DFT results

Within PET-OMat-S (machine-learned potential), AuMgSr2 (R3m, #160) (remark: without LO-TO splitting) is found to have a highest Γ-point phonon frequency of 248 cm^-1.